## cobalt monoaluminide [#194], In(Al), doped with 5.56% indium
PBEsol results
length of lattice vector a: 2.699 Å
cell length c: 7.683 Å
average distance from the dopant site to its 12 nearest neighbors: 2.645 Å
ΔV/V (per-atom volumes): 1.740 %